Compound & Space group & Method & Result \\
\hline
BaY2Si2O7F2 & P-1 & HSE & calculated energy band gap 6.93 eV \\
cadmium orthosilicate & R-3 & r²SCAN & calculated density 5.29 g/cm^3; E$_{compound}$ − E$_{competing}$ phases 62 meV/atom; cohesive energy per atom 4.61 eV/atom \\
zinc indium sulfide (Zn$_{3}$In$_{2}$S$_{6}$) & P3m1 & r2SCAN+rVV10 & magnetic moment 0.00 Bohr magnetons per atom \\
D019 GaMn$_{3}$ & P6$_{3}$/mmc & r²SCAN & magnetisation with non-collinear order allowed 0.00 T; energy of the FM state above the lowest magnetic order (collinear or noncollinear) 171 meV per magnetic atom \\